First-principles data

We ran rev-vdW-DF2 on AlI3(ads) → AlI2(ads) + I(ads) on Al-terminated NiAl(100) (remark: this method puts whole depositions too far uphill; an adsorbate has partly split) and found that its energy of reaction with all species adsorbed separately is -0.30 eV.

We ran rev-vdW-DF2 on the reaction AlH(CH3)2* → AlH(CH3)* + CH3* on Al/Co-terminated CoAl(110) precovered with 6.6 CH3 per nm² (slab cell with a surface area of 0.91 nm²) (remark: this method puts whole depositions too far uphill; the layer rearranges into a higher form than its reference, and a lower one may exist) and found that its energy of reaction with all species adsorbed separately is 0.17 eV.

We ran RPBE//rev-vdW-DF2 on the reaction MoF6* + BH2* → MoF5* + BH2F* on Mo(111) (remark: this method puts whole depositions too far uphill) and found that its energy of reaction with all species adsorbed separately is -0.91 eV.

We ran rev-vdW-DF2 on the dissociation of adsorbed C2H2 into adsorbed CHC and adsorbed H on the Si-terminated (021) surface of ZrSi2 (c < a < b setting) (remark: not checked against measurements) and found that its energy of reaction with all species adsorbed separately is 0.20 eV.

We ran rev-vdW-DF2//r2SCAN+rVV10 on the ligand transfer F* + NbCl5 → Cl* + NbFCl4, which hands Cl to a top Al atom (originally bonded to 5 F) on five-coordinate site of α-AlF3(01-12) (1.92 nm² slab cell) (remark: not checked against measurements; the ligand ends on another atom) and found that its energy of reaction between the separated reactants and the separated products is 0.13 eV.

We ran HSE06-D3(BJ)//r2SCAN+rVV10 on the reaction N2H4 → NHNH2* + H* (dissociative adsorption) on bare WO3(001) slab of the monoclinic polymorph (in-plane supercell area 1.08 nm²) (remark: not checked against measurements; charge probably enters the slab's conduction band, so it's sensitive to the k-mesh and method; its electronic state is in doubt) and found that its reaction energy from separated reactants to product is -0.35 eV.

When AlH(CH2CHCH2)* dissociation to AlH* + CH2CHCH2* on Ni2Al3(10-11)-Al is calculated with optB88-vdW//rev-vdW-DF2 (remark: this method puts whole depositions too far uphill), the energy of reaction with all species adsorbed separately is -0.38 eV.

We ran r2SCAN+rVV10//rev-vdW-DF2 on the reaction HCOOH* → CHOH* + O* on Rh(111) precovered with 3.0 CH2CHCH2 per nm² (1.01 nm² cell) (remark: not checked against measurements; the slab's lower magnetic state isn't used) and found that its energy of reaction with all species adsorbed separately is 0.10 eV.